DFT results

According to r2SCAN+rVV10, SnIn2BaBr6 in No. 146 has a computed smallest direct gap including spin–orbit coupling (SOC) of 2.50 eV.
According to r2SCAN+rVV10, Cs3Nb2Br9 in P63/mmc has a volume per atom of 33.1 A^3/atom.
At the r2SCAN meta-GGA level, Al5AgPtCa in No. 44 shows an absorptive part of the interband relative permittivity at 0.5 eV of 32, an absorptive part of the interband relative permittivity at 0.75 eV of 30, an absorptive part of the interband relative permittivity at 1 eV of 34, an absorptive part of the interband relative permittivity at 1.25 eV of 29, an absorptive part of the interband relative permittivity at 1.5 eV of 24 and an absorptive part of the interband relative permittivity at 2 eV of 23.
At the HSE06 hybrid DFT level, RaP3 in No. 12 shows a computed minimum vertical gap between the valence and conduction bands of 1.36 eV, a computed band gap with SOC of 1.27 eV and a computed smallest direct gap including spin–orbit coupling (SOC) of 1.36 eV.
According to r2SCAN meta-GGA, GaPd2Sc2 in No. 15 has a magnitude of the Pd quadrupole coupling constant of 189 MHz, a highest pure quadrupole resonance frequency of palladium of 52.3 MHz, an EFG Vzz (Ga) of 2.98 ×10²¹ V/m², an asymmetry parameter of the electric field gradient at Ga of 0.59, a magnitude of the Ga quadrupole coupling constant of 12.3 MHz and a highest pure quadrupole resonance frequency of gallium of 6.50 MHz.
According to r2SCAN with spin–orbit coupling, C8H14S4 in No. 2 has a spin splitting ΔEVB of 0.00 meV, a coefficient α of the SOC-induced valence-band spin splitting of 0.00 eV Å, a spin splitting of the conduction band of 0.00 meV and a spin-splitting coefficient αCB of 0.00 eV Å.
At the r2SCAN meta-GGA level, Mg2CaK3H9 in No. 164 shows an E_form of -0.39 eV atom⁻¹.
At the r2SCAN meta-GGA level, In4Ir2Sc3 in No. 174 shows a ρλ product along the least favorable axis of 64.6 ×10⁻¹⁶ Ω m² and a spin polarisation of the current of 15 %.
At the r2SCAN meta-GGA level, SnPd2U2 in No. 127 shows a nearest-neighbour Pd–Pd distance of 2.76 Å, a shortest U–Pd bond length of 2.87 Å and a shortest Pd–Sn bond length of 3.07 Å.
According to r2SCAN+U, RbNiCrF6 in P312 has an effective mass of electrons in the (001) plane of 17 m₀ and an electron mass parallel to the c-axis of 19 m₀.
According to r2SCAN meta-GGA, Pd31Si12 in No. 150 has an electronic DOS at the Fermi energy of 0.40 per eV per atom.
At the r2SCAN meta-GGA level, Nb5WMn4 in P4/mmm (remark: metallic, and in good metals electrons carry most of the heat) shows a bulk/shear modulus ratio of 2.60, a compressional wave velocity of 5.99 km/s, a S-wave velocity VS of 3.02 km/s, a mean sound speed of 3.39 km/s, a Debye temperature θD of 411 K and a theoretical minimum κL of 1.1 W/(m·K).
At the r2SCAN meta-GGA level, NiTaP8 in No. 163 shows a nearest-neighbour P–P distance of 2.23 Å, a shortest Ni–P bond length of 2.31 Å and a shortest Ta–P bond length of 2.57 Å.
At the r2SCAN meta-GGA level, PdFeHf2 in No. 123 shows a maximum local spin magnetic moment μ_spin within a sphere of 1.75 Bohr magnetons.
At the r2SCAN+rVV10 level, ZrAu2Te3 in No. 11 shows a volume per atom of 27.5 A^3/atom.
According to r2SCAN meta-GGA, Y12Co6Te in Im-3 has an elastic shear modulus of 26.7 GPa, a tensile modulus of 68.4 GPa, a negative ratio of transverse to axial strain of 0.28, a ρ_calc of 5.54 g/cm³, a bulk modulus −V(∂P/∂V) of 52.2 GPa and a universal anisotropy factor AU of 0.02.